Simulation summary

[GGA-PBE] Hf2Ti2NbN5 (No. 8): DOS near EF (about ±0.2 eV) = 0.312 states/eV per atom
[LDA] SnSi2CGe2 (No. 44): DOS near EF (about ±0.2 eV) = 0.021 states/eV per atom
[GGA-PBE] CsCl-type NiGa: DOS near EF (about ±0.2 eV) = 0.450 states/eV per atom, mean magnitude of the group velocity on the Fermi surface = 7.060 10⁵ m/s, Voigt–Reuss–Hill shear modulus = 41.22 GPa, polycrystalline Young's modulus (Hill) = 113.4 GPa, elastic stiffness c11 = 171.1 GPa, elastic stiffness c12 = 141.7 GPa
[PW91] PtPd2NiSi4 (Pm), -2.4% biaxial strain in the (001) plane, other dimensions held: DOS near EF (about ±0.2 eV) = 0.277 states/eV per atom, strain energy per atom = 18.97 meV atom⁻¹, direction-averaged in-plane stress σip (positive for tension) = -9.230 GPa
[GGA-PBEsol] MgSiP2 (No. 166): DOS near EF (about ±0.2 eV) = 0.378 states/eV per atom, mean magnitude of the group velocity on the Fermi surface = 5.795 10⁵ m/s
[GGA-PBE] Au3CuSn4 (No. 164): DOS near EF (about ±0.2 eV) = 0.345 states/eV per atom
[GGA-PBE] ordered In0.5Ga0.5P0.5Sb0.5 (No. 6), +1.5% (001) biaxial strain, out-of-plane dimension fixed: DOS near EF (about ±0.2 eV) = 0.081 states/eV per atom, strain energy per atom = 4.378 meV atom⁻¹, direction-averaged in-plane stress σip (positive for tension) = 1.666 GPa
[GGA-PBEsol] Nb3RuCN2 (I4mm), at 2 GPa: DOS near EF (about ±0.2 eV) = 0.565 states/eV per atom
[LDA] MoCo2B4 (Immm), -3% uniaxial strain along [001], other dimensions held: DOS near EF (about ±0.2 eV) = 0.261 states/eV per atom, strain energy per atom = 16.05 meV atom⁻¹, uniaxial tensile stress (negative in compression) = -22.67 GPa
[GGA-PBEsol] Ge2SbGaTe5 (P3m1), -0.8% biaxial strain in the (0001) plane: DOS near EF (about ±0.2 eV) = 0.318 states/eV per atom
[GGA-PBEsol] ZrCo2 (No. 227), +1.5% (001) biaxial strain: DOS near EF (about ±0.2 eV) = 1.278 states/eV per atom, strain energy per atom = 5.536 meV atom⁻¹, direction-averaged in-plane stress σip (positive for tension) = 4.502 GPa
[LDA] ordered Zr0.75Ti0.25N (No. 123), +1.5% (001) biaxial strain, out-of-plane dimension fixed: DOS near EF (about ±0.2 eV) = 0.389 states/eV per atom, strain energy per atom = 10.88 meV atom⁻¹, direction-averaged in-plane stress σip (positive for tension) = 9.968 GPa
[TPSS] WTi2 (No. 139): DOS near EF (about ±0.2 eV) = 1.693 states/eV per atom, mean magnitude of the group velocity on the Fermi surface = 2.763 10⁵ m/s
[LDA] HfReS2Se2 (No. 187), in the MoReS2Se2 lattice: DOS near EF (about ±0.2 eV) = 0.746 states/eV per atom, maximum atom-resolved spin moment = 0.000 μB
[r²SCAN] Ru9Pt (No. 187), pressure: 1.5 GPa: DOS near EF (about ±0.2 eV) = 0.839 states/eV per atom
[GGA-PBE] CoFe (No. 187), strained +4.5% in shear between [0001] and [11-20] (remark: not the ground state): DOS near EF (about ±0.2 eV) = 1.516 states/eV per atom, near-EF spin polarization = -69.98 %, maximum atom-resolved spin moment = 2.439 μB, strain energy per atom = 1.325 meV atom⁻¹, stress in shear = 0.606 GPa [measured: unstrained CoFe (Pm-3m): ordered moment = 2.9 μB (for Fe)]
[r²SCAN] ordered Sr0.5Ca0.5TaO3 (No. 123), pressure: 8 GPa (remark: doubtful): DOS near EF (about ±0.2 eV) = 0.224 states/eV per atom
[GGA-PBE] B2 CoAl (Pm-3m), on the lattice of CoFe (remark: doubtful): DOS near EF (about ±0.2 eV) = 0.438 states/eV per atom, mean magnitude of the group velocity on the Fermi surface = 3.117 10⁵ m/s
[GGA-PBE] Heusler Ni2MnSn (No. 225): DOS near EF (about ±0.2 eV) = 0.655 states/eV per atom, mean magnitude of the group velocity on the Fermi surface = 4.441 10⁵ m/s, near-EF spin polarization = -27.79 %, maximum atom-resolved spin moment = 3.468 μB
[LAK] C15 ZrMo2: DOS near EF (about ±0.2 eV) = 0.494 states/eV per atom
[LDA] CuSn3O4 (P4mm), +3% biaxial strain in the (100) plane: DOS near EF (about ±0.2 eV) = 0.214 states/eV per atom, direction-averaged in-plane stress σip (positive for tension) = 2.078 GPa
[GGA-PBEsol] MnTe (P63/mmc), -1.5% biaxial strain in the (0001) plane, other dimensions held (remark: doubtful): DOS near EF (about ±0.2 eV) = 0.446 states/eV per atom
[revPBE+SOC] InPtAgGa (No. 216) (remark: doubtful): DOS near EF (about ±0.2 eV) = 0.291 states/eV per atom
[GGA-PBEsol] TaNiSi (No. 216): DOS near EF (about ±0.2 eV) = 0.748 states/eV per atom, mean magnitude of the group velocity on the Fermi surface = 3.719 10⁵ m/s
[GGA-PBE] ordered Hf0.4Zr0.6N (No. 139), in the Hf2Ti3N5 lattice: DOS near EF (about ±0.2 eV) = 0.277 states/eV per atom
[LDA] Fe3Co2Pd5 (No. 12), +1.6% (100) biaxial strain: DOS near EF (about ±0.2 eV) = 1.040 states/eV per atom, near-EF spin polarization = -72.74 %, maximum atom-resolved spin moment = 2.982 μB
[r²SCAN+rVV10] CdSiBi2 (No. 156): DOS near EF (about ±0.2 eV) = 0.423 states/eV per atom, mean magnitude of the group velocity on the Fermi surface = 4.295 10⁵ m/s
[GGA-PBE] VMoCo2Si2 (No. 115), pressure: 1.5 GPa (remark: doubtful): DOS near EF (about ±0.2 eV) = 0.952 states/eV per atom
[GGA-PBEsol] Zr4TiN5 (R-3m), +1% biaxial strain in the (0001) plane, other dimensions held: DOS near EF (about ±0.2 eV) = 0.355 states/eV per atom, strain energy per atom = 4.128 meV atom⁻¹, direction-averaged in-plane stress σip (positive for tension) = 5.992 GPa
[GGA-PBE] CdMn3Te4 (No. 164) (remark: not the ground state): DOS near EF (about ±0.2 eV) = 0.574 states/eV per atom, near-EF spin polarization = 16.94 %, maximum atom-resolved spin moment = 3.986 μB
[GGA-PBE] TiMoSi2 (No. 11), under uniaxial strain of -3.6% in the [001] direction: DOS near EF (about ±0.2 eV) = 0.420 states/eV per atom
[GGA-PBE] Mn3Co (No. 123), +2% (001) biaxial strain (remark: doubtful): DOS near EF (about ±0.2 eV) = 0.925 states/eV per atom, mean magnitude of the group velocity on the Fermi surface = 2.178 10⁵ m/s, near-EF spin polarization = 62.42 %, maximum atom-resolved spin moment = 2.858 μB, strain energy per atom = 7.138 meV atom⁻¹, direction-averaged in-plane stress σip (positive for tension) = 5.021 GPa